DFT results

Crystal	Symmetry	System	Theory	Remark	Result
Ag2Sn	No. 139	(100) face, 3.6 Å thick	r²SCAN	-	vacuum work function 4.21 eV
WV2IrO8	No. 44	(010) face, 9.9 Å thick	EV93	-	vacuum work function 4.67 eV
BaCu3O4	No. 65	point defect Co_{Cu} (site 2 of 2), 1 in every 12 substituted	HSE06	doubtful: it includes the strain energy of another functional's geometry	substitution energy E_sub -1.24 eV
CaPd4Ga2Al	No. 166	-	HSEsol	-	DOS near EF (about ±0.2 eV) 0.315 states/eV per atom
BaZnIn4	Cmcm	(110) surface, 4.5 Å film	HSE12s	-	vacuum work function 3.36 eV
ScTeI	Pmmn	sheet, 3 layers	rVV10	-	electron affinity 4.66 eV
rock salt neptunium monosulfide	-	(001) face, 5.4 Å thick	PBEsol+SOC	-	vacuum work function 3.00 eV
PuI3 (plutonium triiodide)	No. 63	ultrathin sheet, 1-layer	rVV10	doubtful	DOS near EF (about ±0.2 eV) 1.357 states/eV per atom; spin polarisation near the Fermi level 100 %
La2AgZn4Ge3	No. 21	point defect In_{Ge} (4-fold site), 1 in every 9 substituted	GGA-PBEsol	-	substitution energy E_sub 0.12 eV
La4H8BrCl3	Pm	-	rev-vdW-DF2	-	volume per atom 17.5 Å3/atom
Rb2MgCl2I2	No. 139	-	HSE06	-	volume per atom 34.8 Å3/atom
BaPt2	No. 227	point defect Pd_{Pt}, 1 in every 16 substituted	r2SCAN+rVV10	-	substitution energy E_sub 0.24 eV
Zr5ZnSn3	No. 193	point defect In_{Sn}, 1 in every 12 substituted	WC	-	DOS near EF (about ±0.4 eV) 0.764 states/eV per atom
SnGeC2	Amm2	-	GGA-PBEsol	doubtful: it relaxed to a cell whose proportions differ from the given one's by over 8%	mixing enthalpy with respect to Cmmm GeC and Cmmm SnC 40.52 meV per atom
Cu2Al	I41/amd	-	r2SCAN+D3(BJ)-ATM	-	volume per atom 12.2 Å3/atom
Cr	Pm-3n	Be substituting for Cr (12-fold site), 1 in 32	r²SCAN	-	substitution energy E_sub 0.02 eV